Simulation summary

A Mg-for-Si substitution adjacent to a Mg-for-Si substitution in 4H-carborundum (4H polytype, charge +1, spin 5/2, on the hexagonal site of Si and the quasi-cubic site of Si, about Cs symmetry, nucleus: Mg with 4 C at 2.08 to 2.13 Å, part of the defect, 2.08 Å from the atom with the most spin, mean of 2 alike) was studied in HSE (remark: the isotropic part lacks core polarization), where its isotropic ²⁵Mg hyperfine coupling a equals 5.07 MHz and its axial ²⁵Mg hyperfine coupling b (A∥ = a + 2b) equals 0.46 MHz.